When orthorhombic LaMo₂B₆ (Immm, No. 71) is calculated with r²SCAN, the ΔH_f is -0.51 eV per atom.
When Tl2ZnI4 (P21) is calculated with r²SCAN, the ΔH_f is -0.75 eV per atom.
When pyrochlore bismuth platinate is calculated with PBEsol, the ΔH_f is -0.96 eV per atom.
We ran PBE on Nb2VRu (P4/mmm) and found that its ΔH_f is -0.21 eV per atom.
When HfOs2 (P63/mmc) is calculated with r²SCAN, the ΔH_f is -0.43 eV per atom.
When tetragonal LaPt₂Hg₂ (I4/mmm, No. 139) is calculated with r²SCAN, the ΔH_f is -0.65 eV per atom.
Experiment gives NaFeO2 (R-3m) a formation enthalpy of -1.81 eV/atom (trigonal, 298 K). We ran r²SCAN+U on O3-type sodium ferrite and found that its ΔH_f is -1.80 eV per atom.
When tetragonal MnCuAl₂ (P4/mmm, No. 123) is calculated with r²SCAN, the ΔH_f is -0.28 eV per atom.
We ran HSE06 on chalcopyrite BeCN₂ and found that its ΔH_f is -0.44 eV per atom.
When tetragonal Tl₇Se (P4/mmm, No. 123) is calculated with r²SCAN, the ΔH_f is -0.11 eV per atom.
We ran r²SCAN+rVV10 on tetragonal ditellurium iodide (P4/mmm, No. 123) and found that its ΔH_f is 0.08 eV per atom.
When LuSb2O4Cl (R-3m) is calculated with r²SCAN, the ΔH_f is -2.05 eV per atom.
When rhombohedral LiY₃Ir₂I₂ (R3̄m, No. 166) is calculated with r²SCAN+rVV10, the ΔH_f is -1.02 eV per atom.
When CaYNi2O4 (P4/mmm) is calculated with r²SCAN, the ΔH_f is -2.32 eV per atom.
When monoclinic zinc metaborate (C2, No. 5) is calculated with r²SCAN+D4, the ΔH_f is -2.29 eV per atom.
We ran r²SCAN on rhombohedral Cs₂Pd₅Se₆ (R3̄m, No. 166) and found that its ΔH_f is -0.64 eV per atom.
In the lab, BaCN2 (phase not stated) shows a formation enthalpy of -63.6 kcal/mol, or -0.689 eV/atom (298 K). When rhombohedral barium cyanamide (R3̄m, No. 166) is calculated with r²SCAN+rVV10, the ΔH_f is -0.95 eV per atom.
We ran r²SCAN on cubic antiperovskite Ni₃CuN and found that its ΔH_f is -0.02 eV per atom.
When KSbF4 (P4/nmm) is calculated with r²SCAN+rVV10, the ΔH_f is -2.47 eV per atom.
Measurements on SeO2 (P42/mbc) find a formation enthalpy of -230 kJ/mol (298 K). When monoclinic selenium dioxide (Cc, No. 9) is calculated with r²SCAN, the ΔH_f is -0.66 eV per atom.
We ran r²SCAN on tetragonal BaNi₂Te₂ (I4/mmm, No. 139) and found that its ΔH_f is -0.72 eV per atom.
When hexagonal HfNiBe (P6̄m2, No. 187) is calculated with LDA, the ΔH_f is -0.33 eV per atom.
When monoclinic LiSc(CN₂)₂ (P2/m, No. 10) is calculated with PBEsol, the ΔH_f is -0.75 eV per atom.
We ran r²SCAN on monoclinic Mg₂NbN₃ (C2/m, No. 12) and found that its ΔH_f is -1.22 eV per atom.